DFT results

Calculations on LiCoPO4 (space group Pc) with r²SCAN+U yield a ρ_calc of 3.17 g/cc.
Calculations on SrCoN (space group Cmcm) with DFT-r2SCAN yield a ρ_calc of 4.74 g/cc, an energy relative to competing phases of 23 meV atom⁻¹, a cohesive energy (E_coh) of 4.33 eV/atom and a total density of states (TDOS) at EF of 0.23 per eV per atom.
Calculations on Li3SmBi2 (space group P-3m1) with DFT-PBE yield a ρ_calc of 6.97 g/cc, an energy relative to competing phases of -22 meV atom⁻¹ and a total density of states (TDOS) at EF of 0.07 per eV per atom.
Calculations on Li2OH3F3 (space group Cmc2_1) with DFT-PBE yield a ρ_calc of 1.77 g/cc, an energy relative to competing phases of 21 meV atom⁻¹ and a cohesive energy (E_coh) of 3.86 eV/atom.
With DFT-r2SCAN, we obtain for NaBe4N3 (space group P4/mmm) a ρ_calc of 2.56 g/cc, an energy relative to competing phases of 67 meV atom⁻¹ and a cohesive energy (E_coh) of 4.80 eV/atom.
Calculations on BaCaAlF7 (space group C2/m) with DFT-r2SCAN yield a ρ_calc of 4.16 g/cc, an energy relative to competing phases of -3 meV atom⁻¹ and a cohesive energy (E_coh) of 5.51 eV/atom.
Calculations on alpha-PdSn2 with DFT-r2SCAN yield a ρ_calc of 8.72 g/cc, an energy relative to competing phases of 7 meV atom⁻¹, a cohesive energy (E_coh) of 3.87 eV/atom and a total density of states (TDOS) at EF of 0.34 per eV per atom.
With DFT-r2SCAN, we obtain for Sr2OsIr3 (space group P6_3/mmc) a ρ_calc of 13.78 g/cc, a cohesive energy (E_coh) of 5.66 eV/atom and a total density of states (TDOS) at EF of 1.082 per eV per atom.
With r²SCAN+U+rVV10, we obtain for MnSbF8 (space group P-1) a ρ_calc of 3.90 g/cc and an energy relative to competing phases of -1 meV atom⁻¹.
Calculations on ScTiFe2Si2 (space group Pmn2_1) with DFT-PBE yield a ρ_calc of 5.19 g/cc, an energy relative to competing phases of 49 meV atom⁻¹, a cohesive energy (E_coh) of 5.42 eV/atom and a total density of states (TDOS) at EF of 0.61 per eV per atom.
With r²SCAN+rVV10, we obtain for NaLi2Bi (space group Fm-3m) a ρ_calc of 4.92 g/cc, an energy relative to competing phases of -17 meV atom⁻¹ and a cohesive energy (E_coh) of 2.33 eV/atom.
With DFT-r2SCAN, we obtain for NaInS2 (space group R-3m) a ρ_calc of 4.00 g/cc, an energy relative to competing phases of -72 meV atom⁻¹ and a cohesive energy (E_coh) of 3.45 eV/atom.